r²SCAN+rVV10 predicts that the (0001) facet of TlInS$_2$-III has an ionisation energy of 4.53 eV.
r2SCAN meta-GGA gives the (11$\bar{1}$) facet of LaCO (space group C2/m) an ionisation energy of 5.52 eV.
r2SCAN meta-GGA gives the (110) facet of Cu$_3$VSe$_2$S$_2$ (space group Cmm2) an ionisation energy of 4.52 eV.
r2SCAN meta-GGA gives the (001) facet of LaSb$_3$Se$_6$ (space group P2$_1$/m) an ionisation energy of 5.74 eV.
r2SCAN meta-GGA predicts that the (11$\bar{2}$) facet of Cu$_2$P$_7$ (space group C2/m) has an ionisation energy of 5.09 eV.
r2SCAN meta-GGA predicts that the (011) facet of Ag$_2$SiO$_3$ (space group P2$_1$2$_1$2$_1$) has an ionisation energy of 5.50 eV.
r2SCAN meta-GGA predicts that the (100) facet of CaTe$_2$O$_5$ (space group P2$_1$/c) has an ionisation energy of 6.97 eV.
r2SCAN meta-GGA predicts that the (010) facet of Li$_2$CdGeO$_4$ (space group Pmn2$_1$) has an ionisation energy of 6.43 eV.
r²SCAN+rVV10 predicts that the (01$\bar{1}$2) facet of delafossite CuScO$_2$ (space group R$\bar{3}$m) has an ionisation energy of 4.78 eV.
r2SCAN meta-GGA gives the (100) facet of orthorhombic Sc$_2$Mo$_3$O$_{12}$ an ionisation energy of 8.46 eV.
r²SCAN+rVV10 predicts that the (001) facet of HgSnS$_3$ (space group P2$_1$/m) has an ionisation energy of 6.03 eV.
r2SCAN meta-GGA predicts that the (211) facet of ZrTe$_4$ (space group I4$_1$/a) has an ionisation energy of 5.25 eV.